* orthorhombic Al4SnTe7 in Pmn2_1: HSE06 calculated band gap 2.15 eV
* tetragonal Li4N2Ra in I4_1/amd: HSE06 calculated band gap 1.01 eV
* monoclinic F13Na5Nb2 in C2/m: HSE06 calculated band gap 2.19 eV
* Na3NpO4(O2) in P21/c: r2SCAN calculated band gap 0.85 eV